DFT (PBEsol) run on NiPdCa₃(010) slab in #11, t_film = 6.2 Å finished: specific surface energy = 0.78 J/m²